DFT results

crystal	space group	system	theory	remark	result
Mo2SbTe3	P-3m1	-	r2SCAN+rVV10	-	density of states within about 0.4 eV of the Fermi level 0.728 states/eV per atom
PtSe4Ti	P-3m1	on the lattice of TiPtS4	BEEF-vdW	-	density of states within about 0.4 eV of the Fermi level 0.314 states/eV per atom
PbPtSr	P213	+3% biaxial strain in the (001) plane, other dimensions held	TASK	-	density of states within about 0.4 eV of the Fermi level 0.419 states/eV per atom
F6LiNiRb2	Fm-3m	spins ferromagnetic	r2SCAN-L	-	density of states within about 0.4 eV of the Fermi level 0.265 states/eV per atom; spin polarisation near the Fermi level 98.67 %; largest spin moment on one atom 0.892 μB
BBiMnO	Pmc21	-	r2SCAN meta-GGA	-	density of states within about 0.4 eV of the Fermi level 0.293 states/eV per atom; largest spin moment on one atom 3.871 μB
Au3Co2Cu5Fe2	Cm	-	HSE12s	-	density of states within about 0.4 eV of the Fermi level 0.234 states/eV per atom; spin polarisation near the Fermi level -7.77 %; largest spin moment on one atom 3.521 μB
TiMo3Se5Te3	Cm	+1.5% biaxial strain in the (100) plane	r2SCAN+D3(BJ)	-	density of states within about 0.4 eV of the Fermi level 0.380 states/eV per atom; energy relative to the unstrained cell 4.600 meV/atom; mean in-plane stress, positive in tension 2.100 GPa
HfV3Co4Si4	Pm	-	M11-L	-	density of states within about 0.4 eV of the Fermi level 0.569 states/eV per atom
Cu3O4Sn	Pmm2	-	DFT (PBEsol)	-	density of states within about 0.4 eV of the Fermi level 0.690 states/eV per atom; spin polarisation near the Fermi level -7.33 %; largest spin moment on one atom 0.125 μB; energy relative to the I-42m order 6.960 meV/atom
Hf4WSe6Te4	P3m1	-	r2SCAN meta-GGA	-	density of states within about 0.4 eV of the Fermi level 0.275 states/eV per atom
Al7Mo6	R-3m	+2% uniaxial strain along [0001], other dimensions held	HSE06 hybrid DFT	-	density of states within about 0.4 eV of the Fermi level 0.443 states/eV per atom
Mg5CoNi2O8	P4/mmm	-	DFT (PBEsol)	not the ground state	density of states within about 0.4 eV of the Fermi level 0.403 states/eV per atom; spin polarisation near the Fermi level -50.29 %; largest spin moment on one atom 1.977 μB
B4CoNi7	Cmm2	-	PBEsol+SOC	-	density of states within about 0.4 eV of the Fermi level 0.729 states/eV per atom; largest spin moment on one atom 0.555 μB; largest orbital moment on one atom, in size 0.017 μB
O9Sr3Ta2Ti	P-3m1	-0.8% uniaxial strain along [11-20]	r2SCAN+D3(BJ)	-	density of states within about 0.4 eV of the Fermi level 0.225 states/eV per atom; energy relative to the unstrained cell 0.607 meV/atom; uniaxial stress, positive in tension -1.935 GPa
Nb7Co6	R-3m	at 8 GPa	DFT (PBEsol)	-	density of states within about 0.4 eV of the Fermi level 1.023 states/eV per atom
O3Sr2Y	P-3m1	P-3m1 order with 17% unlike pairs	DFT (PBEsol)	-	density of states within about 0.4 eV of the Fermi level 0.197 states/eV per atom; shear modulus (Hill average) 68.73 GPa; Young's modulus (Hill average) 170.9 GPa; elastic constant C11 195.1 GPa; elastic constant C12 64.39 GPa; elastic constant C13 69.17 GPa
Pd4AgAu2	C2	C2 order	DFT (PBEsol)	-	density of states within about 0.4 eV of the Fermi level 1.061 states/eV per atom; energy relative to the C2/c order -0.823 meV/atom
ordered CrZr0.5Ti0.5N2	C2/m	spins up-up-down	DFT (PBEsol)	-	density of states within about 0.4 eV of the Fermi level 0.556 states/eV per atom; spin polarisation near the Fermi level -6.62 %; largest spin moment on one atom 2.221 μB; energy relative to the parallel start 157.9 meV per Cr atom
C3SiZr8	R-3m	at 12 GPa	AM05	-	density of states within about 0.4 eV of the Fermi level 0.563 states/eV per atom
PbPu3	P4mm	-	rMS-RPBEl	-	density of states within about 0.4 eV of the Fermi level 3.266 states/eV per atom; largest spin moment on one atom 5.387 μB
Mo2NbW5	Cmmm	on the lattice of Ta2NbW5	r2SCAN+SOC	-	density of states within about 0.4 eV of the Fermi level 0.428 states/eV per atom
TiFeN	P4/nmm	spins up-up-down-down	MS1	-	density of states within about 0.4 eV of the Fermi level 0.619 states/eV per atom; largest spin moment on one atom 2.082 μB; energy relative to the parallel start 142.7 meV per Fe atom
ordered Zr0.5Ti0.5PdSi	I-4	-	MVS	-	density of states within about 0.4 eV of the Fermi level 0.760 states/eV per atom
Ge4HfPt4Zr2	Immm	at 6 GPa	DFT (PBEsol)	doubtful: the average over energy may be far from the value at the Fermi level itself, and can even change the other way	density of states within about 0.4 eV of the Fermi level 0.340 states/eV per atom
Mn3NiAl4	Fmmm	-	r2SCAN meta-GGA	-	density of states within about 0.4 eV of the Fermi level 0.472 states/eV per atom; spin polarisation near the Fermi level -21.61 %; largest spin moment on one atom 3.251 μB; energy relative to the Pmmm order 1.118 meV/atom
Ag6In2Ni3	C2/m	-	r2SCAN meta-GGA	-	density of states within about 0.4 eV of the Fermi level 0.512 states/eV per atom; shear modulus (Hill average) 30.00 GPa; Young's modulus (Hill average) 83.13 GPa; Poisson's ratio (Hill average) 0.386; longitudinal speed of sound in a polycrystal 4.014 km/s; transverse speed of sound in a polycrystal 1.733 km/s
Al2CuO4 spinel	-	-1% uniaxial strain along [111]	DFT (PBEsol)	-	density of states within about 0.4 eV of the Fermi level 0.484 states/eV per atom; spin polarisation near the Fermi level -69.03 %; largest spin moment on one atom 0.635 μB; energy relative to the unstrained cell 0.650 meV/atom; uniaxial stress, positive in tension -2.113 GPa
O5TaW	C2/c	-	r2SCAN meta-GGA	-	density of states within about 0.4 eV of the Fermi level 0.303 states/eV per atom
LiZrCoPb	P4222	-	HSE06 hybrid DFT	-	density of states within about 0.4 eV of the Fermi level 0.333 states/eV per atom; spin polarisation near the Fermi level 4.52 %; largest spin moment on one atom 1.815 μB
Sb4Al3P6As	R3m	-	r2SCAN meta-GGA	-	density of states within about 0.4 eV of the Fermi level 0.259 states/eV per atom
Mo2O8V	C2/m	on the lattice of TaMo2O8	v2-sregTM	-	density of states within about 0.4 eV of the Fermi level 0.208 states/eV per atom; spin polarisation near the Fermi level 88.90 %; largest spin moment on one atom 0.849 μB
Al11Ti5	P4mm	+1.2% uniaxial strain along [110]	optB88-vdW	-	density of states within about 0.4 eV of the Fermi level 0.478 states/eV per atom